Calculated properties

compound & symmetry & case & method & remark & result \\
\hline
surface reaction SiH2Cl2* → SiHCl2* + H* on silicon-terminated CoSi2(111) precovered with 3.4 acac/nm² & - & 1.49 nm² cell, acac: acetylacetonate & optB88-vdW//rev-vdW-DF2 & the same calculation in rev-vdW-DF2 missed its lab check on clean surfaces' barriers; the layer has a lower arrangement that the search missed; the surface itself rearranges; counts from the reactant's rearranged layer; the top may be too high, as its layer is in a higher form than the reactant's; the clean surface's cell may differ in width; the clean surface's value is doubtful & transition-state energy relative to that on the clean surface, both referenced to the gas phase 0.32 eV \\
Zn2SnO4 (dizinc stannate) & P4122 & Ti on the Zn site, Wyckoff 4a site, 6-fold coordinated by O, mean neighbour distance 2.13 Å & r²SCAN with HSE06 band edges & a lower state may be missing; a further charge may be stable; this method missed its lab check & lowest stable charge state 0.00 e \\
aqueous oxidation of the Ge-Ge bond of GeH3-GeH3 (a cluster model of germanium) by H2O2 with HF & - & 3 additional explicit water molecules, 1 M preassociated etchant, single-step oxidation & ωB97M-V/C-PCM//B3LYP-D4 & this method missed its lab check; B3LYP-D4 and ωB97M-V disagree, so the saddle may be misplaced; probably too high, as this functional overestimates saddles with a long O-O bond; ωB97M-V's barriers for Ge and SiGe are far above those from measured etch rates & Gibbs free energy barrier at 25 °C (largest rise from the reactants or any preceding minimum) 172.3 kJ/mol; log₁₀(k_TST/s⁻¹) per bond (25 °C, [preassociated etchant] = 1 M) -17.4 \\
amorphous HfO2 on amorphous SiO2 & - & O atom (bonded to 1 O at 1.45 Å and 3 Hf at 2.19 to 2.27 Å; bonded to the added O; 3.0 Å into the amorphous HfO2 from the interface) at interstitial O (charge 0; 3.4 Å into the amorphous HfO2 from the interface) in a stack & r²SCAN ΔSCF on HSE06 geometries & atoms' shifts narrowly missed their lab check; one small model of the interface & change in the same atom's O 1s binding energy on introducing the defect 3.18 eV \\
F/Si(100)-(2×1) (1 ML, one F per dimer atom) & - & C atom (in C4F5; bonded to 2 C, and to Si of the surface) of reacted hexafluorobutadiene (split into C4F5 (on Si) and F (on Si)), θ = 0.85 nm⁻² & r²SCAN ΔSCF on r²SCAN+rVV10 geometries & not checked against measurements; other products may be lower & ΔBE(C 1s) vs. gas-phase C4F6 C bonded to 2 C and F -3.39 eV; initial-state part of the C 1s shift (relative to C bonded to 2 C and F in gaseous C4F6) -1.24 eV; final-state (screening) part of the C 1s shift (relative to C bonded to 2 C and F in gaseous C4F6) -2.15 eV \\
HfO2 (hafnium dioxide) & Pca21 & Ti on the Hf site, charge -2, spin 1, about C1 symmetry, nucleus: Hf with 7 O at 2.04 to 2.23 Å, 3.88 Å from the atom with the most spin & PBEsol on HSE06 geometries & hardly checked against measurements for such a metal; the electron may be partly the host's own; the isotropic part lacks core polarization & A_iso(¹⁷⁷Hf) 3.19 MHz; axial part (A∥ − A_iso)/2 of the ¹⁷⁷Hf hyperfine tensor 0.15 MHz \\
hydrolytic cleavage of the silicon–oxygen bond of the SiGe model compound SiH2(GeH3)-OH by H3O⁺ in aqueous acid & - & associative attack at 1 molar etchant, with 3 more water molecules included explicitly & ωB97M-V/C-PCM//B3LYP-D4 & this method missed its lab check; probably too high, as the hydronium must stay beside the bond & Gibbs free energy barrier at 25 °C (largest rise from the reactants or any preceding minimum) 46.8 kJ/mol; log10 of the Eyring rate constant per bond (s⁻¹) at 25 °C and 1 M etchant 4.6 \\
amorphous As2Se3 network & - & one triplet O2 molecule, min.-energy site, 1 cell, d(center–nearest atom) = 3.28 Å in pristine glass, min. contact d(O···Se) = 3.31 Å & rev-vdW-DF2 on r²SCAN+rVV10 geometries & not checked against measurements; a learned potential made the glass; the search can miss sites where the gas takes an electron or reacts & solution energy (relative to the free gas, negative if bound) -0.22 eV \\
the reaction Rh(CH2CHCH2)3* → Rh(CH2CHCH2)2* + CH2CHCH2* on Rh(211) precovered with 7.9 O per nm² & - & 1.78 nm² cell & harmonic transition-state theory on RPBE//rev-vdW-DF2 & may be too fast, as any rise to the separated fragments isn't counted; the reactant is unbound in this method, so this means little & log10 k_fwd (s⁻¹) at 200 °C 10.9; log10 k_fwd (s⁻¹) at 300 °C 11.4; log10 k_fwd (s⁻¹) at 400 °C 11.8 \\
InGaZnO4 in a low-density amorphous state at 5.24 g/cm³ & - & O atom (neighbours Ga at 1.83 Å (which has 4 O), Zn at 1.88 Å (3 O), Zn at 1.90 Å (3 O); 3.28 Å from the defect) at an O vacancy (charge 0; the missing O was bonded to 1 In and 2 Zn; nearest metals In at 1.7 Å, Zn at 1.7 Å, Zn at 2.9 Å, Ga at 3.1 Å and Ga at 3.3 Å) & r²SCAN with a full core hole & such values missed their lab check; a learned potential made the glass & O K-edge absorption onset shift relative to the same atom without the defect 0.49 eV; O K-edge NEXAFS centroid shift referenced to the same atom without the defect 0.07 eV \\
regular As-As bond with 2 added F atoms near the Al2O3/As-terminated In0.5Ga0.5As(001) interface & - & interface 1 (Al2O3 on the upper As-terminated In0.5Ga0.5As(001) face), 1.2 Å into the In0.5Ga0.5As & HSE06 & one site in one model; the passivant doesn't stay bonded at the defect; the defect moves or rebonds away from this site & total spin moment in charge state 0 0.00 μB \\
gas-phase dissociative ionization e⁻ + Ti(OtBu)4 → Ti(OtBu)3 + OtBu⁺ (rearranged) + 2 e⁻ & - & - & ωB97M-V//ωB97X-D3(BJ) & not checked against measurements & reaction threshold energy from thermochemistry at 0 K 9.95 eV \\
reaction SiH3N(CH3)2* → N(CH3)2* + SiH3* on Si-terminated NbSi2(10-12) precovered with 3.9 N(CH3)2 per nm² & - & simulation cell of 1.53 nm² in the surface plane & RPBE//rev-vdW-DF2 & the layer rearranges into a higher form than its reference, and a lower one may exist; the barrier may be far too high, as the top wasn't joined to the reactant; a lower path, on which other bonds change too, may exist; no saddle, as the path falls straight to the products & barrier along the proposed path, relative to the gas-phase reactant 2.66 eV \\
HfZrO4 (hafnium zirconate) & Pc & La on the Zr site next to Ti on the Hf site, polar orthorhombic phase, Hf and Zr in alternate (001) planes, charge -2, spin 1/2, about C1 symmetry, nucleus: O with 1 Ti at 2.10 Å, 2 Zr at 2.13 to 2.26 Å and 1 Hf at 2.21 Å, 2.1 Å from the atom with the most spin & HSE06 & - & smallest-magnitude principal value of the ¹⁷O hyperfine tensor -0.52 MHz; ¹⁷O HFC principal value Aii (second largest in magnitude) 3.94 MHz; largest-magnitude principal value of the ¹⁷O hyperfine tensor 4.81 MHz; core-polarization contribution to the ¹⁷O isotropic hyperfine coupling constant 0.21 MHz \\
potassium interstitial in amorphous Ti38B25N37 & - & starting positions at the largest voids, after relaxation, mean over sites & r2SCAN & a learned potential made the glass & net atomic charge of K at its resting site from Bader analysis 0.70 e; Bader volume of K at its equilibrium site 14.5 Å³; K magnetic moment at the energy minimum 0 μB; separation of the potassium atom from its closest neighbor in the relaxed state 2.43 Å \\
the reaction Ni(iPr-amd)2* → Ni(CH3CH(CH3)NC(CH2)NCH(CH3)CH3)(iPr-amd)* + H* on Ni/Si-terminated NiSi(111) precovered with 3.9 CH3 per nm² & - & 1.54 nm² cell, iPr-amd: N,N'-diisopropylacetamidinate & optB88-vdW//rev-vdW-DF2 & the same calculation in rev-vdW-DF2 missed its lab check on clean surfaces' barriers; an adsorbed state may be short-lived; the surface itself rearranges; the layer rearranges into a higher form than its reference, and a lower one may exist & reaction barrier measured from the adsorbed reactant 1.63 eV \\
amorphous Ga-Zn oxide (Ga:Zn = 1:2) & - & Zn atom (bonded to 4 O; 3.73 Å from the defect) at an O vacancy with one H 3.9 Å away (charge -1; as H on metal; the missing O was bonded to 1 Ga and 3 Zn; the metals nearest to the vacant site are Zn at 1.5 Å, Zn at 1.6 Å, Zn at 1.8 Å, Zn at 2.0 Å and Zn at 3.3 Å) & r2SCAN & not checked against measurements; a learned potential made the glass; metals trap two of the electrons, and in HSE06 such forms are almost never as stable as charge +1; without the cell's charged background, about 0.2 eV higher per unit of positive charge; with the core hole its sign may differ & initial-state Zn 1s core-level binding energy shift relative to the Zn average in the defect-free film -0.19 eV; initial-state chemical shift of the Zn 1s XPS binding energy from the same atom's defect-free value -0.31 eV \\
3C-SiC & F-43m & Be on Si's site, 3C polytype, charge -1, spin 1/2, about C3v symmetry, nucleus: C with 4 Si at 1.88 to 1.90 Å, 2.95 Å from the atom with the most spin, mean of 3 alike & r²SCAN on HSE06 geometries & - & Voronoi spin population of the atom 0.046 electrons \\
zircon-type ZrSiO4 & - & F on the O site next to Y on the Zr site, charge +1, spin 1/2, about C1 symmetry, nucleus: Si with 4 O at 1.62 to 1.66 Å, 3.03 Å from the atom with the most spin & r²SCAN on HSE06 geometries & the isotropic part lacks core polarization & ²⁹Si isotropic hyperfine coupling constant 13.0 MHz; anisotropic ²⁹Si hyperfine constant b (A∥ = a + 2b) -0.45 MHz \\
the reaction Ru(tmm)(CO)3* → Ru(CH2C(CH)CH2)(CO)3* + H* on Al-terminated RuAl(100) precovered with 16.1 H per nm² & - & 1.61 nm² cell, tmm: trimethylenemethane & RPBE//rev-vdW-DF2 & any barrier to entering the layer is left out & transition-state energy referenced to the vapour-phase reactant 0.90 eV \\
one Ag adatom at the A step of Au(111), the step with a square microfacet & - & - & r²SCAN+rVV10 & - & step attachment energy at the ascending step edge, relative to the terrace (negative if bound to the step) -0.665 eV \\
surface reaction Si3H8_ad → SiH3SiH2SiH2_ad + H_ad on Si-terminated TaSi2(10-12) in the presence of 6.5 coadsorbed I per nm² & - & simulation cell of 1.53 nm² in the surface plane & r²SCAN+rVV10//rev-vdW-DF2 & the same calculation in rev-vdW-DF2 missed its lab check on clean surfaces' barriers; the surface itself rearranges; the search may have missed a lower arrangement of the layer; the barrier may be far too high, as the top wasn't joined to the reactant; no saddle, as the path falls straight to the products; further bonds break past the saddle & barrier along the proposed path, relative to the gas-phase reactant 1.43 eV \\
β-Si3N4(0001) with 6.0 Si-H and 6.0 NH per nm² & - & etch step (*N)2(*NH)SiH + HF(g) + NH3(g) → (*N)2SiHF···*NH2 + NH3(g) (HF adding across the Si-N back bond (to *NH), with NH3 as the proton's relay), periodic slab with a lateral area of 1.50 nm² & transition-state theory on rev-vdW-DF2//r²SCAN+rVV10 & r2SCAN+rVV10 missed its lab check on barriers; the products lie above the transition state & log10 k (k in s⁻¹, reaction from the adsorbed state, 25 °C) -7.2; log10 k (k in s⁻¹, reaction from the adsorbed state, 250 °C) 0.6; log10 k (k in s⁻¹, reaction from the adsorbed state, 600 °C) 4.7 \\
8-formula-unit CaTiO3 perovskite supercell with 4 Na substituted for Ca and 4 Nb for Ti & - & single stress-free SQS cell, P1, axes apc ≤ bpc ≤ cpc & PBEsol on r²SCAN+rVV10 geometries & not checked against measurements & ⟨Z*aa⟩ of O -3.11 e; mean Born charge of oxygen in the b direction -3.04 e; Born effective charge along c averaged over all O ions -2.99 e \\